| compound | space group | case | theory | result | expt. |
|---|---|---|---|---|---|
| rock salt HfC | Fm-3m | Zr replacing Hf, 1 in 16 | PBE | unit cell dimension a 4.662 Å; average distance from the impurity site to the 6 nearest atoms 2.339 Å; change in average atomic volume 0.167 % | - |
| MoNi | P4/mmm | - | PBEsol | unit cell dimension a 2.609 Å; c 3.741 Å; theoretical density 10.08 g/cc; average nearest-neighbor distance ⟨dNN⟩ 2.609 Å; shortest nearest-neighbor distance 2.609 Å | - |
| gamma-In2Se3 | - | Cd replacing In (5-fold site), 1 in 12 | PBEsol | unit cell dimension a 7.121 Å; c 19.34 Å; average distance from the impurity site to the 5 nearest atoms 2.748 Å; change in average atomic volume -1.180 % | - |
| Li2AgP | P63/mmc | Cd substituting for Li, 25% Cd | r²SCAN | unit cell dimension a 4.359 Å; c 7.968 Å; average distance from the impurity site to the 11 nearest atoms 2.919 Å | - |
| CsCaH3 | R-3m | Lu replacing Ca, under -1% of biaxial strain in the (111) plane (on the ordered crystal's own axes), 1 in 7 | LDA | unit cell dimension a 6.256 Å; c 7.713 Å; average distance from the impurity site to the 6 nearest atoms 2.106 Å; change in average atomic volume -0.871 % | - |
| ZrNbS3Te | P3m1 | Sc substituting for Zr, 1 in 4 | PBE+D3(BJ) | unit cell dimension a 3.425 Å; c 12.51 Å; average distance from the impurity site to the 3 nearest atoms 2.459 Å; change in average atomic volume 0.132 % | - |
| ilmenite-type CoTiO3 | - | Sn replacing Ti, 1 in 8 | PBE | unit cell dimension a 5.102 Å; c 14.03 Å; average distance from the impurity site to the 6 nearest atoms 2.093 Å; change in average atomic volume 1.756 % | - |
| Na2CoAlO4 | C2/m | - | PBEsol | unit cell dimension a 10.62 Å; unit-cell parameter b 2.879 Å; c 4.964 Å; theoretical density 4.339 g/cc; average nearest-neighbor distance ⟨dNN⟩ 2.020 Å; conventional unit cell angle β 98.81 degrees | - |
| InAlN2 | I-42d | Pb replacing In, 1 in 8 | r²SCAN | unit cell dimension a 4.734 Å; c 9.219 Å; average distance from the impurity site to the 4 nearest atoms 2.284 Å; change in average atomic volume 1.526 % | - |
| NbWTe4 | P-6m2 | Al replacing Nb, 1 in 4 | rev-vdW-DF2 | unit cell dimension a 3.595 Å; c 14.13 Å; average distance from the impurity site to the 6 nearest atoms 2.851 Å; change in average atomic volume 1.336 % | - |
| SiSn | Imm2 | - | LDA | unit cell dimension a 4.172 Å; unit-cell parameter b 4.221 Å; c 17.89 Å | - |
| tetragonal SrTiO3 | I4/mcm | - | LDA | unit cell dimension a 5.443 Å; c 7.755 Å; theoretical density 5.304 g/cc; average nearest-neighbor distance ⟨dNN⟩ 2.068 Å; average distance from Sr to its 12 nearest neighbors 2.731 Å | a = 5.51, c = 7.798 Å (tetragonal, below 105 K); SrTiO3 (Pm-3m): density = 5110 kg/m³, or 5.11 g/cm³ (298 K) |
| Mo2Se3Te | P-3m1 | Br replacing Te, 1 in 6 | PBE+D3(BJ) | unit cell dimension a 3.320 Å; c 25.95 Å; average distance from the impurity site to the 3 nearest atoms 2.611 Å; change in average atomic volume -0.716 % | - |
| MnCoTe | F-43m | - | PBEsol | unit cell dimension a 5.769 Å | - |
| Ta3NbN4O4 | Cm | - | r²SCAN | unit cell dimension a 13.05 Å; unit-cell parameter b 3.858 Å; c 6.731 Å | - |
| ScSbO4 | Cmmm | Y replacing Sc, 1 in 4 | PBE | unit cell dimension a 6.721 Å; unit-cell parameter b 7.060 Å; c 3.193 Å; average distance from the impurity site to the 6 nearest atoms 2.222 Å; change in average atomic volume 2.922 % | - |
| alpha-Ga2O3 | R-3c | - | PBEsol | unit cell dimension a 5.000 Å; c 13.45 Å | a = 4.98, c = 13.43 Å (α) |
| AlB2N2P | Cm | O replacing N (next to 1 B), 12.5% O | r²SCAN+D3(BJ) | unit cell dimension a 10.79 Å; unit-cell parameter b 2.889 Å; c 4.795 Å; mean dopant–nearest-neighbour distance 1.421 Å; change in average atomic volume -3.807 % | - |
| Sc2ZnS4 | Fd-3m | - | PBEsol | unit cell dimension a 10.40 Å; theoretical density 3.347 g/cc; average nearest-neighbor distance ⟨dNN⟩ 2.395 Å; average distance from Zn to its 4 nearest neighbors 2.331 Å | a = 10.483 Å (spinel) |
| InAl2N3 | Cmc2_1 | Hg replacing In, 1 in 6 | PBE | unit cell dimension a 9.875 Å; unit-cell parameter b 5.676 Å; c 5.241 Å; average distance from the impurity site to the 4 nearest atoms 2.323 Å; change in average atomic volume 0.677 % | - |
| Hf3CN2 | P-3m1 | - | r²SCAN | unit cell dimension a 3.224 Å; c 7.878 Å | - |
| HfZr2TiO8 | P-42m | - | PBE | unit cell dimension a 5.101 Å; c 5.089 Å | - |
| CuSnAs2 | I-42d | - | PBE | unit cell dimension a 5.824 Å; c 11.67 Å; theoretical density 5.575 g/cc; average nearest-neighbor distance ⟨dNN⟩ 2.460 Å; shortest nearest-neighbor distance 2.390 Å | - |
| black As | - | substitutional Ge, 1 in 24 | PBE+D3(BJ) | unit cell dimension a 3.720 Å; unit-cell parameter b 10.91 Å; c 4.261 Å; average distance from the impurity site to the 3 nearest atoms 2.528 Å; change in average atomic volume -0.658 % | - |